Simulation summary

Formula, Symmetry, Functional, Remark, ω_max(Γ) [cm⁻¹]
CaYSe₂, P6₃/mmc, SevenNet-l3i5 (machine-learned potential), without LO-TO splitting, 186